crystal  symmetry  method  result
LiAgSnTe2  P4/nmm, no. 129  HSEsol  calculated energy gap 0.50 eV
CsV2F6  P6_3/mmc, no. 194  r2SCAN+U  formation energy -3.09 eV/atom